First-principles data

| Crystal | Space group | Case | Method | Remark | Formation energy [eV/atom] |
|---|---|---|---|---|---|
| ordered Cd0.25Zn0.75O | I-42m | - | r²SCAN+D3(BJ) | doubtful: it includes the strain energy of another functional's geometry | -1.5 |
| ordered CoAl0.5Ga1.5 | Pn-3m | - | SCAN | doubtful: it includes the strain energy of another functional's geometry | -0.2 |
| MgSn4ZnO6 | Cm | sheet, 1 layer | DFT-LDA | doubtful: it includes the strain energy of another functional's geometry | -1.6 |
| CsZnBr3 | C2/m | - | hybrid DFT (HSE06) | - | -1.5 |
| CuO2Br | R-3m | - | hybrid DFT (HSE06) | doubtful: it includes the strain energy of another functional's geometry | 0.0 |
| WPd5Cu4 | P4/mmm | - | SG4 | doubtful: it includes the strain energy of another functional's geometry | -0.1 |
| Lu3ScNi2Ga2 | I4mm | - | DFT (r2SCAN) | - | -0.5 |
| Mo2As3 | P21/m | - | DFT (r2SCAN) | - | -0.2 |
| ilmenite zinc tin trioxide | - | - | vdW-DF-C09 | doubtful: it includes the strain energy of another functional's geometry | -1.7 |
| Zr2ZnIn | I4/mmm | - | BEEF-vdW | doubtful: it includes the strain energy of another functional's geometry | -0.2 |
| silver(III) fluoride | Pnma | - | WC | doubtful: it includes the strain energy of another functional's geometry | -1.0 |
| Fe3Pt2Ni5 | P2/m | - | MACE-MPA-0 (machine-learned potential) | - | -0.1 |
| phi-AgIn2 | - | - | r²SCAN+SOC | doubtful: it includes the strain energy of another functional's geometry | 0.0 |
| Zr3TiNb2Sn2Pb | Amm2 | - | OFR2 | doubtful: it includes the strain energy of another functional's geometry | -0.3 |
| Sc6As5Se | C2/m | - | r²SCAN+rVV10+SOC | doubtful: it includes the strain energy of another functional's geometry | -1.7 |
| AuZn5 | P-62m | - | DFT (PBEsol) | - | -0.1 |